Calculations on KCeAuSe3 (Cmcm, orthorhombic) with r2SCAN+rVV10 shifted to the HSE06 gap yield a refractive index at long wavelengths of 2.78, an electronic permittivity of 7.73, a refractive index at 589 nm of 3.63, a birefringence at long wavelengths of 0.436, a birefringence at 589 nm of 1.411 and an onset of direct absorption at 1 per μm of 1.78 eV.